First-principles data

- AgBiTeSe (space group P3m1, No. 156): r2SCAN+rVV10 calculated band gap 1.0 eV
- CoHfS3 (space group P21/m, No. 11): r2SCAN+rVV10 calculated band gap 0.4 eV
- LaFeC2 (space group Cc, No. 9): DFT-r2SCAN calculated band gap 0.0 eV
- Ta2VN5 (space group P21/c, No. 14): r2SCAN+rVV10 calculated band gap 0.9 eV
- W9O3N13 (space group Cm, No. 8): DFT-HSE06 calculated band gap 1.0 eV
- SnNb2O7 (space group C2/c, No. 15): r2SCAN+rVV10 calculated band gap 3.3 eV
- CuAu2GeP2 (space group R-3m, No. 166): r2SCAN+rVV10 calculated band gap 0.0 eV
- CrVF8 (space group P-1): r2SCAN+U+rVV10 calculated band gap 1.6 eV